crystal	space group	case	functional	remark	ΔE_f [eV atom⁻¹]
TaNiSi3	Cmmm	-	hybrid DFT (HSE06)	-	-0.21
RuVCoGa	F-43m	-	DFT (LDA)	-	-0.35
BaCuF6	R-3m	-	SevenNet-0 (machine-learned potential)	-	-2.18
Ti2Mo5	C2/m	-	hybrid DFT (HSE06)	-	-0.12
Ta4Ga3Al	Pmm2	-	optB86b-vdW	doubtful: it includes the strain energy of another functional's geometry	-0.20
Cu5Ag5Sn2	Pmmm	-	MS-B86bl	doubtful: it includes the strain energy of another functional's geometry	0.02
Sn4Se5S	C2/m	-	MACE-MPA-0 (machine-learned potential)	-	-0.34
Zr2TiAg3	P4/mmm	-	AM05	doubtful: it includes the strain energy of another functional's geometry	0.00
Y2ZnN	Cmcm	-	BEEF-vdW	doubtful: it includes the strain energy of another functional's geometry	-0.98
YAuTe2	P-3m1	-	DFT-PBEsol	-	-0.81
Ni2PdCuSn4	P-3m1	-	AM05	doubtful: it includes the strain energy of another functional's geometry	-0.30
Mg3Pd4Al	I4/mmm	-	DFT (LDA)	-	-0.80
MgHgCdTe3	P3m1	-	PET-OMAD-S (machine-learned potential)	-	-0.44
Fe4IrIn5	P4/mmm	-	SevenNet-l3i5 (machine-learned potential)	doubtful: it relaxed to a cell whose proportions differ from the given one's by over 8%	0.25
Ag2CdSiSe2Te2	Pm	-	vdW-DF-cx	doubtful: it includes the strain energy of another functional's geometry	-0.13
Rb2UBr6	Fm-3m	-	hybrid DFT (HSE06)	-	-1.81
Hg4Be3Se2Te5	R3m	-	DFT-PBEsol	-	-0.18
CuAlSiTe4	I-4	-	DFT (r2SCAN)	-	-0.28
C2H6S6	P21/c	-	rVV10	-	-0.03
NaCdInCl6	P312	-	PET-MAD-S 1.6+D3(BJ) (machine-learned potential)	-	-1.61
Mn5SeTe4	I-4m2	-	MACE-MPA-0 (machine-learned potential)	not the ground state	-0.19
Mo2TiS6	P-31m	-	DFT (LDA)	doubtful: it includes the strain energy of another functional's geometry	-1.02
Ba2UCuO6	Fm-3m	-	SOGGA11	-	-2.05
Sc3In2N5	Immm	-	DFT-PBEsol	-	-1.12
HfZr3Sb2As2	P3m1	-	r2SCAN-L	-	-1.00
AgAu4PdSn2	Pmm2	-	DFT (r2SCAN)	-	-0.07
Si3GeC4	Cm	ordered, space group Cm, 33% unlike pairs	DFT (LDA)	doubtful: it includes the strain energy of another functional's geometry	-0.08
VCo2Pt	P4/mmm	-	RPA@PBEsol	doubtful: it includes the strain energy of another functional's geometry	-0.32
In3N2P	Cmc21	-	DFT (r2SCAN)	-	-0.14
CoAg3Au2Sn8	Pm	-	GAM	doubtful: it includes the strain energy of another functional's geometry	0.16
UPtGa	P-62m	-	DFT-PBEsol	-	-0.54
Nb2VSiGe5	C2	-	DFT (LDA)	doubtful: it includes the strain energy of another functional's geometry	-0.39